Calculations on neutral antisite S on the Hg sublattice (SHg) in MgCd₂HgS₄ in No. 156 (32 atoms per supercell) with ωB97X yield a computed widest gap near the Fermi level of 6.407 eV and a computed gap between filled and empty levels of 6.407 eV. With HSE06 hybrid DFT, we obtain for a neutral F interstitial in ZnTiN2 in I-42d (40-atom cell) a computed widest gap near the Fermi level of 2.487 eV, a computed gap between filled and empty levels of 0.000 eV and a largest spin moment on one atom of 0.142 μB. With r²SCAN+D3(BJ)-ATM, we obtain for a neutral O-site vacancy (VO) in La₄Cu₄O₄SSe₃ in No. 99 (32 atoms per supercell) a computed widest gap near the Fermi level of 1.029 eV and a computed gap between filled and empty levels of 0.573 eV. Calculations on a neutral Sr-site vacancy (VSr) in SrInGeH in No. 156 (36 atoms per supercell) with HSE06 hybrid DFT (remark: doubtful: the moment doesn't fit the electron count, so bands are partly filled on this k-mesh) yield a computed widest gap near the Fermi level of 0.949 eV, a computed gap between filled and empty levels of 0.000 eV, a net spin moment of the cell of 0.750 μB and a largest spin moment on one atom of 0.094 μB.